C6H18B10O2 (space group P-1)
functional: HSE06 hybrid DFT
calculated band-gap energy: 6.7 eV

Fe(BF4)3 (space group P63/m)
functional: r2SCAN+U+rVV10
mean atomic volume: 11 Å^3/atom